compound  space group  theory  difference between the lowest direct and fundamental band gaps (E_dir − Eg) in DD-r2SCANH [eV]
Ba₂NI  No. 160  DD-r2SCANH with spin-orbit coupling  0.00
B1 silver monochloride  -  DD-r2SCANH with spin-orbit coupling  2.15
rubidium tribromide (RbBr₃)  No. 63  DD-r2SCANH with spin-orbit coupling  0.03
Zn(NO3)2  R-3  DD-r2SCANH with spin-orbit coupling  0.87
CsBSe2  C2/c  DD-r2SCANH with spin-orbit coupling  0.24
mercuric molybdate (HgMoO₄)  No. 15  DD-r2SCANH with spin-orbit coupling  0.27
Ca₂InTa₃O₁₀  No. 123  DD-r2SCANH with spin-orbit coupling  1.05
NaAuS  No. 63  DD-r2SCANH with spin-orbit coupling  0.29
LiTlO  No. 166  DD-r2SCANH with spin-orbit coupling  0.11
baria (BaO)  No. 160  DD-r2SCANH with spin-orbit coupling  0.17
Na₃AuTe₂  No. 72  DD-r2SCANH with spin-orbit coupling  0.34
Ca₂ScNbO₆  No. 146  DD-r2SCANH with spin-orbit coupling  0.08
ScSI  No. 59  DD-r2SCANH with spin-orbit coupling  0.14
CaMgHf2N4  R-3m  DD-r2SCANH with spin-orbit coupling  0.96
Sillén X1 phase BaBiO₂Br  -  DD-r2SCANH with spin-orbit coupling  0.07
zircon-type cerium(IV) orthosilicate  -  DD-r2SCANH with spin-orbit coupling  0.06
orthorhombic lanthanum gallium oxide  -  DD-r2SCANH with spin-orbit coupling  0.09
TeO2  P212121  DD-r2SCANH with spin-orbit coupling  0.16
barium thiocyanate (Ba(SCN)₂)  No. 15  DD-r2SCANH with spin-orbit coupling  0.02
β-sodium aluminum dioxide  -  DD-r2SCANH  0.06
inverse spinel MgGa2O4  Imma  DD-r2SCANH with spin-orbit coupling  0.00
zircon-type lutetium vanadate  No. 141  DD-r2SCANH with spin-orbit coupling  0.00
yttrium oxytelluride (Y₂O₂Te)  No. 139  DD-r2SCANH with spin-orbit coupling  1.16
Cs₂VOF₅  No. 107  DD-r2SCANH with spin-orbit coupling  0.00